Task: estimate the PBE+D3(BJ) result for W3TiS7Se (P3m1).
Answer: average DOS within approximately ±0.4 eV of the Fermi level 0.162 states/eV per atom

Q: What does LDA give for tungsten vanadium sulfide (W3VS8) (Pmm2, orthorhombic) (under +3.6% shear between [001] and [100])?
A: The average DOS within approximately ±0.4 eV of the Fermi level is 0.238 states/eV per atom.

Q: What does PBE+D3(BJ) give for ordered PtTe0.5Se1.5 (P2/m, monoclinic) (remark: doubtful)?
A: The average DOS within approximately ±0.4 eV of the Fermi level is 0.293 states/eV per atom.

Q: What does GGA-PBE give for intermetallic MnCd3 (P4/mmm, tetragonal)?
A: The average DOS within approximately ±0.4 eV of the Fermi level is 0.523 states/eV per atom and the maximum atom-resolved spin moment is 3.692 Bohr magnetons.

Q: What does LDA give for intermetallic AuPdSn2 (P-31m, trigonal) (in the AuCuSn2 lattice) (remark: doubtful)?
A: The average DOS within approximately ±0.4 eV of the Fermi level is 0.404 states/eV per atom.

Task: estimate the GGA-PBEsol result for titanium molybdenum chromium nitride (TiMo4Cr3N8) (P3m1, trigonal) (under an applied pressure of 6 GPa).
Answer: average DOS within approximately ±0.4 eV of the Fermi level 0.524 states/eV per atom

Q: What does GGA-PBE give for titanium tantalum niobium carbide (TiTa4NbC6) (Cm, monoclinic) (under uniaxial strain of -1.5% in the [010] direction)?
A: The average DOS within approximately ±0.4 eV of the Fermi level is 0.318 states/eV per atom, the ΔE vs. the undeformed cell is 4.076 meV/atom and the tension-positive uniaxial stress is -7.609 GPa.

Task: estimate the r²SCAN result for HfW2Mo3C6 (P3m1).
Answer: average DOS within approximately ±0.4 eV of the Fermi level 0.313 states/eV per atom